First-principles data

Q: What does r2SCAN+rVV10 give for Y2Se5 in Cmcm?
A: The K_0 is 62 GPa.

Q: What does DFT-r2SCAN give for ErTl in Cmcm?
A: The E_f is -0.4 eV per atom.

Q: What does r2SCAN+rVV10 give for ordered Mg0.5Zn0.5S in Pna21?
A: The crystallographic density D_x is 3.05 g cm⁻³, the ΔE vs. competing phases is 38 meV atom⁻¹ and the crystal binding energy relative to isolated atoms is 3.71 eV per atom.

Q: What does DFT-r2SCAN give for the (023) surface plane of Pd5Ge in C2/m?
A: The γ_surf is 1.4 J m⁻².

Q: What does HSE06+D3 give for Tl4Mg3F10 in I4/mmm?
A: The E_f is -2.8 eV per atom.

Task: estimate the DFT-r2SCAN result for the (001) surface plane of Mg2CoAl8 in P4/mmm (no spin).
Answer: γ_surf 1.0 J m⁻²

Task: estimate the r2SCAN+U result for Mg3VO4 in P2/c.
Answer: thermal-conductivity-weighted median phonon mean free path Λ_50 at 300 K (Boltzmann transport, r2SCAN with Hubbard U) 43.8 nm and four-phonon contribution to the total scattering rate of heat-carrying phonons at 300 K (BTE, r2SCAN+U) 6.0 %

Task: estimate the Boltzmann equation in the hybrid HSE06, with Ga's mass set to 27 result for spinel zinc gallate in Fd-3m (temperature: 300, grain: 20, mass of: Ga, mass: 27.0).
Answer: HSE06 mean phonon thermal conductivity κ_ph from the Boltzmann transport equation for 20 nm grains at 300 K with the mass of one atomic species altered 7.14 W/m-K